First-principles data

Ti2PbSr3O9 in P-3m1, on the lattice of Sr3PbSn2O9 by PBEsol => calculated band gap Eg 1.61 eV
Bi2ScKO6 in R3, R3 order with 100% unlike pairs by HSE06 => calculated band gap Eg 1.56 eV